DFT-r2SCAN gives the Sn_Ga–Sn_Ga complex in monoclinic Ga2O3 a binding energy E_b ((Sn_Ga-Sn_Ga)^•• from Sn_Ga^• + Sn_Ga^•, energy released on pairing) of -0.48 eV.

DFT-r2SCAN gives the O_i–Sn_Si complex in Si a binding energy E_b ((Sn_Si-O_i)^× from Sn_Si^× + O_i^×, energy released on pairing) of -0.12 eV.

DFT-HSE06 predicts that Ti on Hf's site next to interstitial N in monoclinic HfO2 (P21/c) (remark: Ti_Hf–N_i can rearrange into a lower defect; N_i can rearrange into a lower defect) has a binding energy E_b ((Ti_Hf-N_i)^••• from Ti_Hf^× + N_i^•••, energy released on pairing) of 1.10 eV, a binding energy E_b ((Ti_Hf-N_i)^•• from Ti_Hf^× + N_i^••, energy released on pairing) of 0.53 eV, a binding energy E_b ((Ti_Hf-N_i)^• from Ti_Hf^× + N_i^•, energy released on pairing) of 0.64 eV and a binding energy E_b ((Ti_Hf-N_i)′ from Ti_Hf^× + N_i′, energy released on pairing) of 0.39 eV.

DFT-r2SCAN gives the H_i–Zn_Ga complex in CuAu-I ordered In0.5Ga0.5As (ordered alloy) a binding energy E_b ((Zn_Ga-H_i)^× from Zn_Ga′ + H_i^•, energy released on pairing) of 0.66 eV.

PBE0 predicts that F on O's site next to interstitial O in hexagonal La2O3 (P-3m1) (remark: the host may rearrange around F_O–O_i(-3)) has a binding energy E_b ((F_O-O_i)′′′ from F_O′ + O_i′′, energy released on pairing) of 1.09 eV.

DFT-HSE06 predicts that the Sr_Zr–F_O complex in monoclinic ZrO2 has a binding energy E_b (Fermi level in the middle of the gap, energy released on pairing) of 0.86 eV and a binding energy E_b (Fermi level at the conduction band minimum, energy released on pairing) of 0.73 eV.

DFT-r2SCAN gives La on Hf's site next to Mg on Hf's site in HfZrO4 (Pc) (an ordered alloy) (remark: the host may rearrange around La_Hf–Mg_Hf(+1); the host may rearrange around Mg_Hf(+1); a lower state of Mg_Hf(+1) may be missing) a binding energy E_b ((La_Hf-Mg_Hf)^• from La_Hf^× + Mg_Hf^•, energy released on pairing) of 1.19 eV.

DFT-HSE06 predicts that the N_C–B_C complex in cubic diamond (C) has a binding energy E_b (Fermi level at the valence band maximum, energy released on pairing) of 2.25 eV, a binding energy E_b (Fermi level in the middle of the gap, energy released on pairing) of 2.25 eV, a binding energy E_b (Fermi level at the conduction band minimum, energy released on pairing) of 0.19 eV and a binding energy E_b (neutral pair from neutral constituents, energy released on pairing) of 5.68 eV.

DFT-r2SCAN predicts that Si on N's site next to interstitial O in beta-Si3N4 (P63/m) (remark: Si_N–O_i(+3) can rearrange into a lower defect; the host may rearrange around Si_N–O_i(+3); Si_N–O_i can rearrange into a lower defect) has a binding energy E_b ((Si_N-O_i)^••• from Si_N^•• + O_i^•, energy released on pairing) of 4.53 eV.

DFT-HSE06 predicts that the Si_Ga–Mg_Ga complex in GaP has a binding energy E_b (Fermi level at the valence band maximum, energy released on pairing) of 0.38 eV, a binding energy E_b (Fermi level in the middle of the gap, energy released on pairing) of 0.38 eV, a binding energy E_b (Fermi level at the conduction band minimum, energy released on pairing) of 0.38 eV and a binding energy E_b (neutral pair from neutral constituents, energy released on pairing) of 2.62 eV.

DFT-r2SCAN predicts that the S_C–Ga_Si complex in 4H-SiC has a binding energy E_b ((Ga_Si-S_C)^• from Ga_Si′ + S_C^••, energy released on pairing) of 1.35 eV and a binding energy E_b ((Ga_Si-S_C)^× from Ga_Si′ + S_C^•, energy released on pairing) of 0.97 eV.

DFT-HSE06 gives the Sn_Ga–Sn_Ga complex in ZnGaInO4 (P2/m) (ordered alloy) a binding energy E_b (Fermi level at the valence band maximum, energy released on pairing) of -0.44 eV, a binding energy E_b (Fermi level in the middle of the gap, energy released on pairing) of -0.44 eV, a binding energy E_b (Fermi level at the conduction band minimum, energy released on pairing) of -0.44 eV and a binding energy E_b (neutral pair from neutral constituents, energy released on pairing) of -0.44 eV.

DFT-r2SCAN gives Ga on Zn's site next to a vacancy of O in wurtzite ZnO (P63mc) a binding energy E_b ((Ga_Zn-Va_O)^••• from Ga_Zn^• + Va_O^••, energy released on pairing) of -1.15 eV and a binding energy E_b ((Ga_Zn-Va_O)^• from Ga_Zn^• + Va_O^×, energy released on pairing) of -0.45 eV.

DFT-r2SCAN predicts that the Ge_Y–Ge_Y complex in cubic Y2O3 has a binding energy E_b ((Ge_Y-Ge_Y)^•• from Ge_Y^• + Ge_Y^•, energy released on pairing) of 0.42 eV, a binding energy E_b ((Ge_Y-Ge_Y)^× from Ge_Y′ + Ge_Y^•, energy released on pairing) of 1.08 eV and a binding energy E_b ((Ge_Y-Ge_Y)′′ from Ge_Y′ + Ge_Y′, energy released on pairing) of 0.18 eV.

DFT-HSE06 gives the H_i–Y_Ca complex in fluorite CaF2 (remark: Y_Ca–H_i(+2) is lower with its parts further apart) a binding energy E_b (Fermi level at the host's own trapped hole's level, energy released on pairing) of -0.60 eV and a binding energy E_b (Fermi level in the middle of the gap, energy released on pairing) of -0.60 eV.

DFT-HSE06 gives the Ge_Si–Ga_Si complex in quartz (SiO2) (P3221) a binding energy E_b (neutral pair from neutral constituents, energy released on pairing) of 0.05 eV.

DFT-HSE06 predicts that the Sc_Al–Ge_Al complex in AlN has a binding energy E_b (Fermi level at the valence band maximum, energy released on pairing) of 0.01 eV, a binding energy E_b (Fermi level in the middle of the gap, energy released on pairing) of 0.01 eV and a binding energy E_b (neutral pair from neutral constituents, energy released on pairing) of 0.37 eV.

PBE0 predicts that the Ga_Al–Cl_O complex in alpha-Al2O3 (remark: some electrons of Ga_Al(-2) may be the host's own) has a binding energy E_b ((Cl_O-Ga_Al)′ from Cl_O^• + Ga_Al′′, energy released on pairing) of 1.92 eV.

DFT-HSE06 gives B on Si's site next to a vacancy of O in Si2N2O (Cmc21) a binding energy E_b ((B_Si-Va_O)^• from B_Si′ + Va_O^••, energy released on pairing) of 4.21 eV, a binding energy E_b ((B_Si-Va_O)^× from B_Si^× + Va_O^×, energy released on pairing) of 2.96 eV and a binding energy E_b ((B_Si-Va_O)′ from B_Si′ + Va_O^×, energy released on pairing) of 0.14 eV.

DFT-r2SCAN gives the Te_As–Be_Ga complex in GaAs a binding energy E_b ((Be_Ga-Te_As)^× from Be_Ga′ + Te_As^•, energy released on pairing) of 0.47 eV.

DFT-r2SCAN predicts that the Ti_In–C_O complex in bixbyite In2O3 (remark: the host may rearrange around C_O–Ti_In(+5); C_O–Ti_In(+5) may not be converged; the host may rearrange around C_O(+4)) has a binding energy E_b ((C_O-Ti_In)^••••• from C_O^•••• + Ti_In^•, energy released on pairing) of -0.79 eV.

DFT-r2SCAN predicts that the Va_Si–F_O complex in zircon-type ZrSiO4 (remark: F_O–v_Si can rearrange into a lower defect; v_Si can rearrange into a lower defect) has a binding energy E_b ((F_O-Va_Si)′′′ from F_O^• + Va_Si′′′′, energy released on pairing) of 3.28 eV.

DFT-HSE06 gives the Va_Al–Ca_La complex in rhombohedral AlLaO3 (R-3c) a binding energy E_b ((Ca_La-Va_Al)′′′′ from Ca_La′ + Va_Al′′′, energy released on pairing) of -0.43 eV.

DFT-HSE06 gives the F_i–Va_Ga complex in GaN (remark: v_Ga–F_i can rearrange into a lower defect; F_i can rearrange into a lower defect) a binding energy E_b (Fermi level at the valence band maximum, energy released on pairing) of 2.58 eV and a binding energy E_b (Fermi level in the middle of the gap, energy released on pairing) of 1.89 eV.